Simulation summary

TaNbWMo in P4222 by GGA-PBEsol => E_form -0.12 eV/atom
Nb7Ru in Im-3m by GGA-PBEsol => B0 201 GPa
Ge2OF2 in P42/nmc by SevenNet-l3i5 (machine-learned potential) (remark: doubtful: it relaxed to a cell whose proportions differ from the given one's by over 8%) => E_form -1.70 eV/atom
Ba4SbTe2Cl in I4/mmm by SG4 (remark: without LO-TO splitting) => highest Γ-point phonon frequency 112 cm⁻¹